DFT results

We ran r2SCAN on neutral lithium at an interstitial site (Liᵢ) in magnesium monoxide (R3̄m, No. 166) (under -2.4% of biaxial strain in the (111) plane, 32-atom cell, Mg-rich) (remark: doubtful: it includes the strain energy of another functional's geometry) and found that its E_form is 6.20 eV.
When a neutral cobalt self-interstitial (Coᵢ) in Zr₄Co₄BiSb₃ (P4̄3m, No. 215) (24-atom cell, from the pure elements) is calculated with rSCAN (remark: doubtful: it includes the strain energy of another functional's geometry), the E_form is 1.65 eV.